With PBE, we obtain for KMoAl2F6 (space group Fm-3m) a total magnetic moment per atom of 0.30 μB per atom.
Calculations on a two-dimensional crystal of V2Se3S with LDA yield a total magnetic moment per atom of 0.13 μB per atom.
Calculations on PdCo5 (space group P-6m2) with AM05 yield a total magnetic moment per atom of 1.41 μB per atom.
With PBE, we obtain for FeCo3 (space group Pmm2) (-2% equibiaxial strain in (010)) a total magnetic moment per atom of 1.84 μB per atom.
Calculations on CdMn2SiO6 (space group P-3m1) with optB88-vdW (remark: not the ground state) yield a total magnetic moment per atom of 0.80 μB per atom.
Calculations on Mn3AsO7 (space group R3m) with PBE+U yield a total magnetic moment per atom of 1.09 μB per atom.
With PBE0, we obtain for NiCrO4 (space group Cmcm) a total magnetic moment per atom of 0.33 μB per atom.
With LDA, we obtain for TiVO4 (space group Cm) (+3% [010] uniaxial strain) a total magnetic moment per atom of 0.17 μB per atom.